crystal & symmetry & functional & K0 [GPa] \\
\hline
TaVC2 & P-6m2 & SevenNet-l3i5 (machine-learned potential) & 222 \\
β-LiPb & - & PBEsol & 36 \\